Computed values

rev-vdW-DF2 run on reaction Al(N(CH3)2)2(iPr-amd)* → Al(N(CH3)2)2* + iPr-amd* on Al/Ni-terminated NiAl(110), iPr-amd: N,N'-diisopropylacetamidinate (remark: this method puts whole depositions too far uphill) finished: reaction energy (each species adsorbed separately) = -0.08 eV